Calculated properties

Task: estimate the HSE06 result for the Ta-Al pair (TaSn–AlSn) in rutile tin(IV) oxide (charge +1, spin 1/2, about Cs symmetry, nucleus: Ta with 6 O at 1.92 to 2.06 Å, part of the defect, 4.7 Å from the atom with the most spin) (remark: transition-metal guests' couplings missed their lab check; the PAW potential made test molecules' isotropic parts too large; the isotropic part lacks core polarization; in a test radical the isotropic part was over 25% off the all-electron value).
Answer: ¹⁸¹Ta principal hyperfine constant of smallest magnitude -0.41 MHz, tantalum-181 hyperfine A-tensor principal value of intermediate magnitude -0.61 MHz and largest-magnitude principal value of A(¹⁸¹Ta) -0.68 MHz

Q: What does HSE06 give for the Ta-Ga pair (TaHf–GaHf) in ordered Hf$_{0.5}$Zr$_{0.5}$O$_2$ [Pc, #7] (polar orthorhombic phase, Hf and Zr in alternate (001) planes, charge +1, spin 1/2, about C1 symmetry, nucleus: Ta with 7 O at 1.92 to 2.27 Å, part of the defect, 4.22 Å from the atom with the most spin) (remark: transition-metal guests' couplings missed their lab check; a lower, rearranged state exists; the PAW potential made test molecules' isotropic parts too large; the isotropic part lacks core polarization; in a test radical the isotropic part was over 25% off the all-electron value)?
A: The ¹⁸¹Ta principal hyperfine constant of smallest magnitude is -0.16 MHz, the tantalum-181 hyperfine A-tensor principal value of intermediate magnitude is -0.36 MHz and the largest-magnitude principal value of A(¹⁸¹Ta) is 0.92 MHz.